DFT results

| Compound | Space group | System | Functional | Remark | Result | lab value |
|---|---|---|---|---|---|---|
| ScFe2Si2 | Pbcm, no. 57 | - | r2SCAN | - | net magnetic moment 0.0 μB per atom | - |
| paracostibite (CoSbS) | - | - | r2SCAN | - | density 7.01 g/cm³; energy above competing phases -7 meV/atom; cohesive energy 3.78 eV/atom | density = 7.1 g/cm³ (paracostibite, X-ray density from cell) |
| Zr2Fe3Si | P63/mmc | - | r2SCAN | - | density 7.15 g/cm³; energy above competing phases -13 meV/atom; cohesive energy 5.46 eV/atom; states at Fermi level 0.43 per eV per atom | - |
| Rb2LiFeO4 | Cmc21 | - | r2SCAN+U | - | formation energy -1.6 eV per atom | - |
| C28P2OCl6 | P3 | no spin | r2SCAN+rVV10 | - | density 2.10 g/cm³; cohesive energy 6.57 eV/atom | - |
| Na2HgTe | Fm-3m | - | r2SCAN | - | net magnetic moment 0.0 μB per atom | - |
| TlBiFe2O5 | P4/mmm, no. 123 | - | r2SCAN | - | magnetisation μ0M in r2SCAN 0.00 T | - |
| V2O3 | Ibca, no. 73 | - | r2SCAN+U | the magnetic order is undecided | largest atomic moment 1.56 μB | V2O3 (monoclinic, C2/c): ordered moment = 1.2 μB (for V, neutron diffraction) |